Simulation summary

Calculations on a Ga dangling bond (backed by three N) with added O near the interface of SiO2 on the polar faces of GaN (0.6 Å deep in GaN, interface 1, Ga-face (0001) GaN/SiO2) with hybrid DFT (HSE06) (remark: one site in one model; the site was built around H, so may be tight; a lower structure may be missing; the passivant also bonds to other atoms; not checked against measurements) yield a binding energy of O relative to a free O atom (positive if bound), charge state 0 before and after binding of 4.07 eV, a binding energy of O relative to a free O atom (positive if bound), charge state -1 before and after binding of 6.68 eV, an energy cost of removing the bound O as a free atom with EF at mid-gap of GaN of 3.39 eV and a binding energy relative to an isolated O atom with the Fermi level at the conduction band minimum of GaN (positive = bound) of 6.32 eV.